Simulation summary

Task: estimate the PET-MAD-S 1.6 (machine-learned potential) result for Sn3PbF12 (space group P4/mmm) (remark: doubtful: the cell and its end members may not have kept one structure).
Answer: mixing energy relative to SnF3 and PbF3 in the Fm-3m structure -30.35 meV per atom